DFT results

formula & space group & functional & result \\
\hline
Ba8Au3In2 & No. 65 & DFT-r2SCAN & 5p orbital population per In atom (occupied states) 3.4; DOS-weighted average of E − E_F over occupied In 5p states -0.74 eV \\
Na3PaPu2N6 & C2/m & DFT-HSE06 & computed E_g (direct) 1.37 eV \\
C7H3OClF2 & No. 2 & r²SCAN+rVV10 & pressure coefficient of the band gap dE_g/dP -155 meV/GPa; computed hydrostatic deformation potential of the gap (dE_g/dlnV) 1.89 eV; computed derivative of the smallest direct gap with respect to ln V 1.90 eV; bulk modulus B 12.2 GPa \\
BaMgCo2F8 & No. 2 & DFT-HSE06 & largest unsigned sphere-projected magnetic moment among cobalt sites 2.59 μB \\
LaZn2GaGe & No. 44 & DFT-r2SCAN & nearest-neighbour bond length d(Zn–Ge) 2.45 Å; nearest-neighbour bond length d(Zn–Ga) 2.50 Å; nearest-neighbour spacing d(Zn–Zn) 2.51 Å; nearest-neighbour bond length d(La–Ge) 3.25 Å \\
YMg5Pt2 & No. 71 & DFT-r2SCAN & mean Bader charge on yttrium atoms 1.75 e; mean Bader charge on magnesium atoms 1.26 e; mean Bader charge on platinum atoms -4.03 e \\
Cu2Au2Se7 & P-1 & r²SCAN+rVV10 & second-order elastic constant C44 18.1 GPa; second-order elastic constant C55 13.1 GPa; second-order elastic constant C66 13.4 GPa; second-order elastic constant C14 -4.6 GPa; second-order elastic constant C15 -4.1 GPa; second-order elastic constant C16 7.2 GPa \\
La3Ag7Si4 & No. 12 & DFT-r2SCAN & reflectance (λ = 450 nm) 50 %; reflectance (λ = 550 nm) 52 %; reflectance (λ = 633 nm) 53 %; reflectance (λ = 650 nm) 53 % \\